Tl$_5$I$_4$Br in Immm by r²SCAN shifted to the HSE06 gap + spin-orbit coupling => n$_∞$ 2.44, high-frequency dielectric constant 5.97, optical constant n at 589 nm 2.75, Δn(λ → ∞) 0.004, birefringence Δn at 589 nm 0.009, photon energy at which the direct absorption coefficient reaches 1 μm⁻¹ 2.25 eV